Simulation summary

With DFT (r2SCAN), we obtain for AsPPbZn (R3m) (remark: metallic, and in good metals electrons carry most of the heat; the lattice part leaves out scattering by electrons, so may be too high) a lowest optical phonon at the zone centre (negative if imaginary) of 46.16 cm⁻¹, a mean lattice thermal conductivity at 300 K of 14.86 W/(m K), a lattice thermal conductivity across the c axis at 300 K of 17.87 W/(m K), a lattice thermal conductivity along the c axis at 300 K of 8.825 W/(m K) and a mean lattice thermal conductivity at 300 K with a single isotope of each element of 15.24 W/(m K).

Calculations on Al5As5GaP (P3m1) with DFT (r2SCAN) yield a volume of 22.5 Å³/atom.